{"compound": "HfMoO5 (hafnium molybdenum oxide)", "space_group": "Pnma, orthorhombic", "method": "r²SCAN", "ΔH_f [eV atom⁻¹]": -2.73}
{"compound": "intermetallic FeAu", "space_group": "P4/nmm, tetragonal", "method": "r²SCAN", "ΔH_f [eV atom⁻¹]": 0.04}
{"compound": "InI", "space_group": "Fm-3m", "method": "HSE06", "ΔH_f [eV atom⁻¹]": -0.51, "expt.": "InI (orthorhombic, Cmcm): formation enthalpy -115.9 kJ/mol, or -0.6006 eV/atom (298 K)"}
{"compound": "NaCl-type NdSb", "method": "r2SCAN+rVV10", "ΔH_f [eV atom⁻¹]": -1.45, "expt.": "formation enthalpy -58.8 kcal/mol (NaCl type)"}
{"compound": "GeO2", "space_group": "C2/c, monoclinic", "method": "r²SCAN", "ΔH_f [eV atom⁻¹]": -1.76, "expt.": "GeO2 (phase not stated): formation enthalpy -551 kJ/mol, or -1.9 eV/atom (298 K)"}
{"compound": "intermetallic PaPt2In", "space_group": "Amm2, orthorhombic", "method": "r²SCAN", "ΔH_f [eV atom⁻¹]": -0.87}
{"compound": "VMn2Ir3Au2", "space_group": "Pmma", "method": "r²SCAN", "ΔH_f [eV atom⁻¹]": -0.40}
{"compound": "Cu15O8 (copper oxide)", "space_group": "R-3m, rhombohedral", "method": "r²SCAN", "ΔH_f [eV atom⁻¹]": -0.48}
{"compound": "Sc2Nb2AlC2Cl", "space_group": "R-3m, rhombohedral", "method": "r²SCAN", "ΔH_f [eV atom⁻¹]": -0.98}
{"compound": "Ca6Nb34C39 (calcium niobium carbide)", "space_group": "I4/m, tetragonal", "method": "r²SCAN", "ΔH_f [eV atom⁻¹]": -0.50}
{"compound": "Mg8Hg23TcSe32 (magnesium mercury technetium selenide)", "space_group": "P-42m, tetragonal", "method": "r2SCAN+rVV10", "ΔH_f [eV atom⁻¹]": -0.49}
{"compound": "Hf15Ga5Sn4", "space_group": "Cmcm", "method": "r²SCAN", "ΔH_f [eV atom⁻¹]": -0.48}
{"compound": "intermetallic Y12ZrPd12Sn11", "space_group": "Amm2, orthorhombic", "method": "r²SCAN", "ΔH_f [eV atom⁻¹]": -0.94}
{"compound": "La3CuAl2O9 (lanthanum copper aluminum oxide)", "space_group": "P-3c1, trigonal", "method": "r²SCAN", "ΔH_f [eV atom⁻¹]": -3.13}
{"compound": "BaGdO2 (barium gadolinium oxide)", "space_group": "R-3m, rhombohedral", "method": "r²SCAN", "ΔH_f [eV atom⁻¹]": -2.95}
{"compound": "AcMo6S8 (actinium molybdenum sulfide)", "space_group": "R-3, rhombohedral", "method": "r²SCAN", "ΔH_f [eV atom⁻¹]": -1.13}
{"compound": "SrC2-II", "space_group": "C2/c", "method": "r²SCAN", "ΔH_f [eV atom⁻¹]": -0.14, "expt.": "SrC2 (tetragonal, I4/mmm): formation enthalpy -0.292 eV/atom (298 K)"}
{"compound": "Nd2Se2S", "space_group": "Pnma, orthorhombic", "method": "r2SCAN+rVV10", "ΔH_f [eV atom⁻¹]": -2.26}
{"compound": "Al3SiTe2", "space_group": "R3m, rhombohedral", "method": "r2SCAN+rVV10", "ΔH_f [eV atom⁻¹]": -0.18}
{"compound": "Ti4NbN5 (titanium niobium nitride)", "space_group": "C2/m, monoclinic", "method": "r²SCAN", "ΔH_f [eV atom⁻¹]": -1.78}
{"compound": "Li3Y4AgSe2S6", "space_group": "R-3m, rhombohedral", "method": "r²SCAN", "ΔH_f [eV atom⁻¹]": -1.93}
{"compound": "pyrite-type MgSe2", "method": "r2SCAN+rVV10", "ΔH_f [eV atom⁻¹]": -1.00}
{"compound": "intermetallic Mn2Co11Pt7", "space_group": "P-1, triclinic", "method": "r²SCAN", "ΔH_f [eV atom⁻¹]": -0.18}
{"compound": "K6Ir2O9", "space_group": "P21/c", "method": "r²SCAN", "ΔH_f [eV atom⁻¹]": -1.35}